crystal & system & functional & calculated band gap [eV] & experimental value \\
\hline
B2 CsI & under 8 GPa & r²SCAN & 3.99 & CsI (Pm-3m) at ambient pressure: band gap = 6.4 eV \\